Simulation summary

compound & system & theory & remark & shortest Ge-Se bond distance (Ge coordination number 5) [Å] & longest Ge-Se distance for 5-coordinate Ge [Å] \\
\hline
SnS-type GeSe monolayer & zigzag lattice constant changed by -2%, armchair unchanged, internal coordinates relaxed from a polar input structure & r²SCAN+rVV10 & not checked against measurements & 2.53 & 3.42 \\